Cd3Hg3SeTe5 (space group P3m1); PET-OMat-S+D3(BJ) (machine-learned potential); VRH shear modulus G 11.76 GPa; E_VRH 32.15 GPa; elastic modulus C11 56.03 GPa; elastic modulus C12 34.77 GPa; elastic modulus C13 28.37 GPa; elastic modulus C33 67.36 GPa
Y3LuSi4 (space group #8); PET-MAD-S 1.6 (machine-learned potential); VRH shear modulus G 59.65 GPa; E_VRH 141.8 GPa; highest phonon frequency at q = 0 for the cell used in the calculation 330.3 cm-1; ΔH_mix relative to YSi (Cmcm) and LuSi (Cmcm) 12.55 meV per atom; Hill-averaged Poisson ratio 0.189; polycrystalline longitudinal elastic wave velocity vl 5.360 km s⁻¹
LaAuSi (space group #63); PET-OMAD-S (machine-learned potential); VRH shear modulus G 44.45 GPa; E_VRH 113.9 GPa; Hill-averaged Poisson ratio 0.281; polycrystalline longitudinal elastic wave velocity vl 4.040 km s⁻¹; polycrystalline transverse sound velocity 2.231 km s⁻¹; Debye temperature from elastic wave velocities 261.9 K
Cu3AgBi2O6 (space group #14); SevenNet-0 (machine-learned potential); VRH shear modulus G 19.90 GPa; E_VRH 56.11 GPa; highest phonon frequency at q = 0 for the cell used in the calculation 504.8 cm-1; Hill-averaged Poisson ratio 0.410; polycrystalline longitudinal elastic wave velocity vl 4.060 km s⁻¹; polycrystalline transverse sound velocity 1.586 km s⁻¹
Ta4Mo2Zn3Ga (space group Amm2); PET-OMAD-S (machine-learned potential); VRH shear modulus G 86.18 GPa; E_VRH 225.9 GPa; highest phonon frequency at q = 0 for the cell used in the calculation 322.5 cm-1; Hill-averaged Poisson ratio 0.311; polycrystalline longitudinal elastic wave velocity vl 4.963 km s⁻¹; polycrystalline transverse sound velocity 2.601 km s⁻¹
BaCaCoN2 (space group C2/m); MACE-MPA-0 (machine-learned potential); VRH shear modulus G 21.26 GPa; E_VRH 55.27 GPa; Hill-averaged Poisson ratio 0.300
YIr3B2 (space group #191); PET-OMat-S (machine-learned potential); VRH shear modulus G 113.5 GPa; E_VRH 295.1 GPa; elastic modulus C11 426.0 GPa; elastic modulus C12 115.0 GPa; elastic modulus C13 208.4 GPa; elastic modulus C33 300.7 GPa
Ni3Cu4 (space group R3m); PET-OMat-S (machine-learned potential); VRH shear modulus G 69.74 GPa; E_VRH 183.9 GPa; elastic modulus C11 292.8 GPa; elastic modulus C12 119.5 GPa; elastic modulus C13 99.24 GPa; elastic modulus C33 301.8 GPa
CaGe3S4 (space group #6); rVV10; VRH shear modulus G 23.53 GPa; E_VRH 60.06 GPa; Hill-averaged Poisson ratio 0.276
BeZn3Se2S2 (space group #35); HSE06 hybrid DFT; VRH shear modulus G 37.15 GPa; E_VRH 95.24 GPa; ΔH_mix relative to BeZn3Se4 (P-43m) and BeZn3S4 (P-43m) 10.87 meV per atom; Hill-averaged Poisson ratio 0.282; polycrystalline longitudinal elastic wave velocity vl 5.242 km s⁻¹; polycrystalline transverse sound velocity 2.889 km s⁻¹
V2IrC (space group #160); SevenNet-0 (machine-learned potential); VRH shear modulus G 70.35 GPa; E_VRH 195.7 GPa; elastic modulus C11 400.9 GPa; elastic modulus C12 255.2 GPa; elastic modulus C13 235.7 GPa; elastic modulus C33 433.8 GPa
Ca2AgIn (space group Pmma); SevenNet-0 (machine-learned potential); VRH shear modulus G 11.58 GPa; E_VRH 31.49 GPa; Hill-averaged Poisson ratio 0.360; polycrystalline longitudinal elastic wave velocity vl 3.394 km s⁻¹; polycrystalline transverse sound velocity 1.588 km s⁻¹; Debye temperature from elastic wave velocities 176.6 K
Zn2SeTe (space group #122); PET-MAD-S 1.6+D3(BJ) (machine-learned potential); VRH shear modulus G 26.98 GPa; E_VRH 69.60 GPa; elastic modulus C11 78.02 GPa; elastic modulus C12 43.60 GPa; elastic modulus C13 43.84 GPa; elastic modulus C33 78.52 GPa
Mg3HgTe4 (space group #215); r2SCAN meta-GGA; VRH shear modulus G 13.67 GPa; E_VRH 36.64 GPa; elastic modulus C11 49.21 GPa; elastic modulus C12 32.84 GPa; elastic modulus C44 19.26 GPa; Hill-averaged Poisson ratio 0.341
Zr6C3N (space group #5); PET-OMat-S (machine-learned potential); VRH shear modulus G 107.3 GPa; E_VRH 262.2 GPa; highest phonon frequency at q = 0 for the cell used in the calculation 565.5 cm-1; ΔH_mix relative to Zr3N2 (Immm) and Zr3C2 (Immm) -16.61 meV per atom; Hill-averaged Poisson ratio 0.222; polycrystalline longitudinal elastic wave velocity vl 6.840 km s⁻¹
Zn2Lu2AlGaSe2Te6 (space group #1); SevenNet-l3i5 (machine-learned potential); VRH shear modulus G 11.96 GPa; E_VRH 31.23 GPa; highest phonon frequency at q = 0 for the cell used in the calculation 309.8 cm-1; ΔH_mix relative to ZnLuAlSeTe3 (P1) and ZnLuGaSeTe3 (P1) 0.023 meV per atom; Hill-averaged Poisson ratio 0.305; polycrystalline longitudinal elastic wave velocity vl 2.817 km s⁻¹
RbKMg2Sb2 (space group P4mm); r2SCAN meta-GGA; VRH shear modulus G 14.60 GPa; E_VRH 36.27 GPa; elastic modulus C11 56.54 GPa; elastic modulus C12 7.63 GPa; elastic modulus C13 13.57 GPa; elastic modulus C33 32.75 GPa
CaZrNbVO8 (space group #119); SevenNet-l3i5 (machine-learned potential); VRH shear modulus G 36.79 GPa; E_VRH 100.7 GPa; elastic modulus C11 205.2 GPa; elastic modulus C12 76.75 GPa; elastic modulus C13 83.15 GPa; elastic modulus C33 258.1 GPa
Ba3SrIr4 (space group #6); PET-OMat-S (machine-learned potential); VRH shear modulus G 17.44 GPa; E_VRH 47.11 GPa; highest phonon frequency at q = 0 for the cell used in the calculation 244.6 cm-1; ΔH_mix relative to BaIr (Pnma) and SrIr (Pnma) 6.733 meV per atom; Hill-averaged Poisson ratio 0.351; polycrystalline longitudinal elastic wave velocity vl 2.976 km s⁻¹
LiUFe4P4 (space group #65); SevenNet-0 (machine-learned potential); VRH shear modulus G 50.39 GPa; E_VRH 137.3 GPa; highest phonon frequency at q = 0 for the cell used in the calculation 422.8 cm-1; ΔH_mix relative to UFe2P2 (I4/mmm) and LiFe2P2 (I4/mmm) -15.70 meV per atom; Hill-averaged Poisson ratio 0.362; polycrystalline longitudinal elastic wave velocity vl 5.597 km s⁻¹
CsAuO (space group #139); r2SCAN meta-GGA; VRH shear modulus G 10.33 GPa; E_VRH 27.48 GPa; elastic modulus C11 46.68 GPa; elastic modulus C12 19.21 GPa; elastic modulus C13 14.99 GPa; elastic modulus C33 50.22 GPa
TaWAu (space group P4/nmm); EAM (force field) (remark: doubtful: it relaxed to a cell whose proportions differ from the given one's by over 8%); VRH shear modulus G 64.00 GPa; E_VRH 172.2 GPa; elastic modulus C11 257.4 GPa; elastic modulus C12 143.8 GPa; elastic modulus C13 160.4 GPa; elastic modulus C33 222.6 GPa
Li4SrBi2 (space group R-3m); PET-MAD-S 1.6 (machine-learned potential); VRH shear modulus G 21.14 GPa; E_VRH 50.51 GPa; elastic modulus C11 66.12 GPa; elastic modulus C12 10.95 GPa; elastic modulus C13 9.65 GPa; elastic modulus C33 55.99 GPa
CdZn3STe3 (space group #38); Stillinger-Weber (force field); VRH shear modulus G 24.90 GPa; E_VRH 65.47 GPa; highest phonon frequency at q = 0 for the cell used in the calculation 408.6 cm-1; Hill-averaged Poisson ratio 0.315; polycrystalline longitudinal elastic wave velocity vl 4.100 km s⁻¹; polycrystalline transverse sound velocity 2.131 km s⁻¹